Crystal & System & Functional & Remark & NQCC C_Q for ¹⁷O [MHz] \\
\hline
amorphous indium gallium zinc oxide with an atomic ratio of In:Ga:Zn = 1:3:2 & O atom (bonded to 1 In and 2 Ga; 3.79 Å from the defect) at an O vacancy holding one H (charge -1; as H on metal; the missing O was bonded to 3 Ga; nearest metals Ga at 1.6 Å, Ga at 1.8 Å, Ga at 2.1 Å, Ga at 3.4 Å and Ga at 3.6 Å) & LAK on r²SCAN geometries & such values missed their lab check; a learned potential made the glass; metals trap two of the electrons, and in HSE06 such forms are almost never as stable as charge +1 & -3.37 \\
a-InGaO (In:Ga = 1:1) & O atom (bonded to 2 In and 1 Ga at 1.86 to 2.22 Å), sample 2, generated by quenching, no defect introduced & HSE06 on r²SCAN geometries & such values missed their lab check; a learned potential made the glass & 5.47 \\